r2SCAN run on GaAlZn₄Hf₁₀ (space group Cmmm, orthorhombic) finished: cell volume per atom = 18.9 A^3/atom